Simulation summary

Within revTPSS, a neutral vacancy on the W sublattice in MoW2N3 (molybdenum tungsten nitride) in R32, rhombohedral (24-atom supercell) is found to have a density of states within about 0.4 eV of the Fermi level of 0.443 states/eV per atom.
The (001) surface plane of MnP-type IrSi (d_slab = 12.5 Å) was studied in DFT (PBEsol), where its density of states within about 0.2 eV of the Fermi level equals 0.456 states/eV per atom.
InAlSn4P2 (indium aluminum tin phosphide) in P-6m2, hexagonal was studied in DFT (PBEsol), where its lattice constant a equals 3.796 Å, its lattice constant c equals 14.99 Å, its density equals 6.024 g/cm³, its mean distance to the nearest neighbour equals 2.803 Å and its mean distance from Al to its 6 nearest neighbours equals 2.905 Å.
Within PBEsol+D3(BJ)-ATM+SOC, a free-standing 2D crystal of 3R-WS2 (number of layers: 2) is found to have a hole mass (harmonic mean over directions) of 0.756 m_e.
Measurements on CdTe (F-43m) find an ionisation energy of 5.7 eV. Within PBE+D3(BJ), the (11-20) surface plane of wurtzite CdTe in P63mc, hexagonal (d_slab = 13.8 Å) is found to have an ionization energy of 5.31 eV.
Within DFT (PBE), a neutral Te antisite on the Se site (next to 1 Bi and 2 Sb) in a sheet of Bi2Sb2Se3Te3 (20-atom supercell) (remark: doubtful) is found to have an electron affinity of 4.74 eV.
In experiments on HfSiO4 (phase not stated), the electronic permittivity is 3.8. zircon-type HfSiO4 was studied in DFT (PBEsol), where its mean electronic relative permittivity equals 3.969, its long-wavelength refractive index (mean over directions) equals 1.992 and its birefringence (extraordinary less ordinary index) equals 0.058.
BaLiAgGeSe4 in I-4, tetragonal was studied in HSE06 hybrid DFT, where its calculated band gap equals 1.53 eV.